crystal  space group  functional  bulk modulus [GPa]
MoIrSi  Pnma  GGA-PBEsol  283
SeO₂ (selenious anhydride)  #225  rev-vdW-DF2  173
Hg8Se3Te5  P3m1  Stillinger-Weber (force field)  45
Ti₂VW₃  #123  MACE-MPA-0 (machine-learned potential)  180